{"compound": "Rh3Cu6InSn2", "space_group": "C2/m", "system": "+1.5% shear strain between [010] and [100]", "method": "DFT-HSE06", "average DOS within approximately ±0.4 eV of the Fermi level [states/eV per atom]": 0.324, "E(ε) − E(0) [meV/atom]": 0.597, "shear stress component [GPa]": 0.881}
{"compound": "Sc₃CoNiPt", "space_group": "I4/mmm, no. 139", "method": "rev-vdW-DF2", "average DOS within approximately ±0.4 eV of the Fermi level [states/eV per atom]": 0.640, "spin polarization near the Fermi level [%]": 1.02, "maximum atom-resolved spin moment [μ_B]": 0.552}
{"compound": "Pd3PtSi8", "space_group": "Pm-3m", "method": "DFT-r2SCAN", "average DOS within approximately ±0.4 eV of the Fermi level [states/eV per atom]": 0.275}
{"compound": "V₁₀NiPt", "space_group": "P1̄, no. 2", "method": "BLYP", "average DOS within approximately ±0.4 eV of the Fermi level [states/eV per atom]": 1.046}
{"compound": "Sn₄Ge₇Si", "space_group": "P3m1, no. 156", "method": "DFT-PBEsol", "average DOS within approximately ±0.4 eV of the Fermi level [states/eV per atom]": 0.174}
{"compound": "Bi₃S₃Te₂", "space_group": "I4/mmm, no. 139", "method": "rVV10", "average DOS within approximately ±0.4 eV of the Fermi level [states/eV per atom]": 0.529}
{"compound": "ordered Zr₁.₅Ti₁.₅Te₂", "space_group": "Amm2, no. 38", "method": "r²SCAN+D3(BJ)", "average DOS within approximately ±0.4 eV of the Fermi level [states/eV per atom]": 0.665, "ω_max(Γ) of the simulation cell [cm-1]": 249.7, "alloy formation enthalpy from the I4/mmm parent compounds Zr₃Te₂ and Ti₃Te₂ [meV/atom]": 41.97}
{"compound": "Ca₂Pd₂Ag", "space_group": "C2/m, no. 12", "method": "r²SCAN+D3(BJ)", "average DOS within approximately ±0.4 eV of the Fermi level [states/eV per atom]": 0.314}
{"compound": "Ta2Ga5Co", "space_group": "C222", "method": "DFT-PBEsol", "remark": "doubtful: it relaxed to a cell whose proportions differ from the given one's by over 8%", "average DOS within approximately ±0.4 eV of the Fermi level [states/eV per atom]": 0.618, "spin polarization near the Fermi level [%]": -16.81, "GH [GPa]": 74.15, "VRH Young's modulus [GPa]": 191.9, "ω_max(Γ) of the simulation cell [cm-1]": 264.0, "maximum atom-resolved spin moment [μ_B]": 0.739}
{"compound": "Ta3Mo2Rh", "space_group": "P4/mmm", "method": "DFT-HSE06", "average DOS within approximately ±0.4 eV of the Fermi level [states/eV per atom]": 0.462}
{"compound": "Hf₂TiN₂", "space_group": "C2/m, no. 12", "method": "r²SCAN+D3(BJ)-ATM", "average DOS within approximately ±0.4 eV of the Fermi level [states/eV per atom]": 0.452}
{"compound": "HfZrSn₂Te₈", "space_group": "I4̄m2, no. 119", "method": "DFT (LDA)", "average DOS within approximately ±0.4 eV of the Fermi level [states/eV per atom]": 0.370}
{"compound": "SnPbGeSi", "space_group": "I212121", "method": "MS1", "average DOS within approximately ±0.4 eV of the Fermi level [states/eV per atom]": 0.109}
{"compound": "Fe₃GaSi₂", "space_group": "P6/mmm, no. 191", "method": "DFT-HSE06", "average DOS within approximately ±0.4 eV of the Fermi level [states/eV per atom]": 0.270, "maximum atom-resolved spin moment [μ_B]": 2.622}
{"compound": "ZrMoSi4C6", "space_group": "Pmm2", "method": "MS1", "average DOS within approximately ±0.4 eV of the Fermi level [states/eV per atom]": 0.186}
{"compound": "WRu₃AlGa", "space_group": "I4/mmm, no. 139", "method": "SCAN+rVV10", "average DOS within approximately ±0.4 eV of the Fermi level [states/eV per atom]": 0.505}
{"compound": "ordered Zr₀.₅Ti₀.₅V₅", "space_group": "C2/m, no. 12", "method": "DFT-PBEsol", "average DOS within approximately ±0.4 eV of the Fermi level [states/eV per atom]": 1.628, "GH [GPa]": 23.56, "VRH Young's modulus [GPa]": 67.49, "ω_max(Γ) of the simulation cell [cm-1]": 265.8, "isotropic Poisson ratio (VRH)": 0.433, "longitudinal wave speed cL in a polycrystal [km s⁻¹]": 5.552}
{"compound": "CoSi2", "space_group": "I4/mcm", "method": "DFT (LDA)", "average DOS within approximately ±0.4 eV of the Fermi level [states/eV per atom]": 0.349}
{"compound": "La₃Tl₂Zn", "space_group": "P3̄m1, no. 164", "method": "DFT-r2SCAN", "average DOS within approximately ±0.4 eV of the Fermi level [states/eV per atom]": 0.858, "alloy formation enthalpy from the Pm3̄m parent compounds LaTl and LaZn [meV/atom]": 14.08}
{"compound": "Ca2IrInN", "space_group": "P4/mmm", "method": "DFT-r2SCAN", "average DOS within approximately ±0.4 eV of the Fermi level [states/eV per atom]": 0.447}
{"compound": "Hf3ZrTi2Au3Cu3", "space_group": "Cmm2", "system": "+1.2% uniaxial strain along [001]", "method": "MGGAC", "average DOS within approximately ±0.4 eV of the Fermi level [states/eV per atom]": 0.503}
{"compound": "SnPbGe₂Te₆", "space_group": "P312, no. 149", "method": "DFT-HSE06", "average DOS within approximately ±0.4 eV of the Fermi level [states/eV per atom]": 0.227}
{"compound": "Ta₂TiSi₃C₆", "space_group": "P3m1, no. 156", "system": "+2.4% shear, axes [0001] and [112̄0]", "method": "DFT-PBEsol", "average DOS within approximately ±0.4 eV of the Fermi level [states/eV per atom]": 0.310, "E(ε) − E(0) [meV/atom]": 0.969, "shear stress component [GPa]": 1.087}
{"compound": "Mn₄FeGa", "space_group": "C2/m, no. 12", "method": "DFT-HSE06", "average DOS within approximately ±0.4 eV of the Fermi level [states/eV per atom]": 0.419, "spin polarization near the Fermi level [%]": -41.75, "maximum atom-resolved spin moment [μ_B]": 4.237}
{"compound": "MgPtIn", "space_group": "F4̄3m, no. 216", "method": "r²SCAN+rVV10+SOC", "average DOS within approximately ±0.4 eV of the Fermi level [states/eV per atom]": 0.417}
{"compound": "Pd₄Ni", "space_group": "Fmmm, no. 69", "method": "AM05", "average DOS within approximately ±0.4 eV of the Fermi level [states/eV per atom]": 1.572, "spin polarization near the Fermi level [%]": -30.98, "maximum atom-resolved spin moment [μ_B]": 0.894}
{"compound": "ZrVCo", "space_group": "Imma, no. 74", "method": "DFT-PBEsol", "average DOS within approximately ±0.4 eV of the Fermi level [states/eV per atom]": 1.109, "GH [GPa]": 60.09, "VRH Young's modulus [GPa]": 162.3, "ω_max(Γ) of the simulation cell [cm-1]": 304.3, "isotropic Poisson ratio (VRH)": 0.351, "longitudinal wave speed cL in a polycrystal [km s⁻¹]": 5.847}
{"compound": "Ta2H", "space_group": "I41/amd", "method": "DFT-r2SCAN", "average DOS within approximately ±0.4 eV of the Fermi level [states/eV per atom]": 0.496}
{"compound": "TiV2C2N", "space_group": "C2", "method": "HSE03", "average DOS within approximately ±0.4 eV of the Fermi level [states/eV per atom]": 0.428, "alloy formation enthalpy from the Immm parent compounds Ti₃C₂N and V₃C₂N [meV/atom]": 19.11}
{"compound": "LaGaAl", "space_group": "Amm2", "method": "optB88-vdW", "average DOS within approximately ±0.4 eV of the Fermi level [states/eV per atom]": 0.664}
{"compound": "TaNb2N3", "space_group": "P31m", "method": "DFT-PBEsol", "average DOS within approximately ±0.4 eV of the Fermi level [states/eV per atom]": 0.332}
{"compound": "ZrAg5", "space_group": "P4/mmm", "method": "DFT-PBEsol", "average DOS within approximately ±0.4 eV of the Fermi level [states/eV per atom]": 0.494}